Computed values

At the PET-MAD-S 1.6 (machine-learned potential) level, the neutral point defect Vac_{Al} in MgIrCuAl (F4̄3m) (relative to the pure elements, supercell of 32 atoms) shows a defect formation energy of 3.07 eV. At the DFT-r2SCAN level, a neutral Au-on-Pd antisite in Pd2Au3In3 (P31m) (24-atom cell, from the pure elements) shows a defect formation energy of 0.98 eV. According to DFT-PBEsol, the point defect Au_{Ni} in Rb₂Co₂NiS₄ (Fmmm) (1 out of 4) has a substitution energy of 1.51 eV. According to DFT-PBEsol, ZrGe₅N₈ (I4̄) has a highest zone-centre vibration of the computed cell of 846.2 cm⁻¹.